MS-PBEl run on TaMoAs2 in P-3m1, trigonal, (10-10) facet, t_film = 5.7 Å finished: work function = 4.52 eV
MGGAC run on ScRh2Si2 in I4/mmm, tetragonal, (1 0 0) facet, t_film = 3.9 Å finished: work function = 4.73 eV
SG4 run on PtCu4Ga in P-3m1, trigonal, (11-20) facet, t_film = 6.2 Å finished: work function = 4.77 eV
r2SCAN run on SrMg4 in I4/m, tetragonal, (1 1 0) facet, t_film = 10.2 Å finished: work function = 3.75 eV
r2SCAN run on BaZnAl2 in R-3m, rhombohedral, (11-20) facet, t_film = 4.3 Å finished: work function = 3.39 eV
HSE06 run on Mg4In3Ga2, (110)-oriented slab, about 8 Å thick, orientation given in the ordered crystal's axes, with aluminum in place of the outermost indium (remark: doubtful: this k-mesh is coarse for a metal) finished: work function = 3.69 eV
BLYP run on Rh8Cu in I4/mmm, tetragonal, (1 0 0) facet, t_film = 8.0 Å finished: work function = 3.94 eV
r2SCAN run on VRu3 in Pm-3m, cubic, (1 1 1) facet, t_film = 13.0 Å finished: work function = 4.76 eV
r2SCAN run on Ti3WNi2 in P4/mmm, tetragonal, (1 1 0) facet, t_film = 8.7 Å finished: work function = 4.38 eV
HSE06 run on Mg3CuAl3Ge2 in P-62m, (10-10) surface, 11.6 Å film finished: work function = 3.89 eV
LDA run on TaMo2S3Se3 in Cm, monoclinic, two-dimensional (2D) nanosheet, 2L (remark: doubtful) finished: work function = 5.81 eV
HSE06 run on Zr3PtCu2Al3 in P-62m, (10-10) surface, 22.7 Å film finished: work function = 3.23 eV
HSE06 run on PtPd3Ag2 in P2_1/m, monoclinic, (0 0 1) facet, t_film = 8.4 Å finished: work function = 4.79 eV
PBEsol run on ZrNbRu2 in Fm-3m, cubic, (1 1 0) facet, t_film = 4.5 Å finished: work function = 4.12 eV
r2SCAN run on CaCuZnAl in R3m, rhombohedral, (11-20) facet, t_film = 6.4 Å finished: work function = 4.02 eV
r2SCAN+rVV10 run on B20 PtAl in P2_13, cubic, (0 0 1) facet, t_film = 9.7 Å finished: work function = 4.61 eV